Computed values

Formula & System & Theory & Remark & Mean phonon-defect scattering rate from the mass change alone (2 THz) [ns⁻¹] & Mean phonon-defect scattering rate from the mass change alone (3 THz) [ns⁻¹] & Mean phonon-defect scattering rate from the mass change alone (4 THz) [ns⁻¹] & Mean phonon-defect scattering rate from the mass change alone (6 THz) [ns⁻¹] & Mean phonon-defect scattering rate from the mass change alone (8 THz) [ns⁻¹] & Mean phonon-defect scattering rate from the mass change alone (12 THz) [ns⁻¹] \\
\hline
3C-SiC & W at the C position (W$_{C}$), charge state +4, off-site W (interstitial–vacancy-like), free-carrier scattering neglected, defect concentration 1×10²⁰ cm⁻³ & r2SCAN + T-matrix and Boltzmann transport & this method missed its lab check on dopants that give free carriers & 4.0 & 50 & 720 & 140 & 66 & 78 \\